We ran r2SCAN on HfTiO4 (P1) (at 600 K) and found that its lattice thermal conductivity is 2.3 W/(m K), its isotopically pure lattice thermal conductivity is 2.3 W/(m K), its lattice thermal conductivity in 100 nm grains is 2.0 W/(m K), its lattice thermal diffusivity is 0.68 mm²/s, its isochoric heat capacity is 3.41 MJ/(m³ K) and its heat capacity weighted anharmonic linewidth percent of frequency is 5.3.